First-principles data

- oxygen interstitial (O_i) in the vicinity of the SiO2–4H-SiC(11-20) interface, 0.6 Å into the amorphous SiO2 from interface 1, bonded to 2 Si at charge +2, bonded to 2 Si at charge -2: HSE06 (remark: one site in one model; its rebonding leaves an atom further out short of a bond; its depth differs with its charge; this method missed its lab check) isotropic C-13 hyperfine parameter of the atom with the largest spin population, charge -1 96.3 MHz